First-principles data

Y3NiZn3Ge2 (P-62m), temperature: 300 / PET-OMAD, anharmonic (SCPH), static frequency at 300 K, on a structure that the potential relaxed and DFT didn't / static frequency of the lowest optical mode at Γ at 300 K by SCPH in a learned potential 113 cm⁻¹
chalcopyrite GaCuS2 (No. 122), temperature: 300 / PET-OMat, anharmonic (SCPH), static frequency at 300 K, on a structure that the potential relaxed and DFT didn't / static frequency of the lowest optical mode at Γ at 300 K by SCPH in a learned potential 72 cm⁻¹
In7Mg2 (No. 162), temperature: 300 / PET-MAD, anharmonic (SCPH), static frequency at 300 K, on a structure that the potential relaxed and DFT didn't / static frequency of the lowest optical mode at Γ at 300 K by SCPH in a learned potential 28 cm⁻¹